Calculated properties

Calculations on Sn on Al's site in alpha-Al2O3 in R-3c (net spin 0 μB at charge +1 and 1 μB at charge 0) with DD-r2SCAN (remark: one charge is never the lowest (negative U)) yield an ε(0/+1) − Ev of 7.19 eV and an Ec − ε(0/+1) of 2.96 eV.
With HISS, we obtain for a missing C atom in 3C-SiC (μ_tot(q = +1) = 1 μB, μ_tot(q = 0) = 0 μB) (remark: this method missed its lab check) an ε(0/+1) − Ev of 2.18 eV and an Ec − ε(0/+1) of 0.57 eV.
With DFT-HSE06, we obtain for the O self-interstitial in baddeleyite (ZrO₂) (μ_tot(q = 0) = 0 μB, μ_tot(q = -1) = 1 μB) (remark: one charge is never the lowest (negative U)) an ε(−1/0) − Ev of 2.95 eV and an Ec − ε(−1/0) of 2.34 eV.
With DFT-HSE06, we obtain for Rh on Hf's site in HfO2 in Pca21 (remark: less sure for a partly filled d or f shell; the carriers may be the host's own; a charge may not be stable; the host's gap may be too narrow) an ε(+1/+3) − Ev of 0.76 eV and an Ec − ε(+1/+3) of 5.33 eV.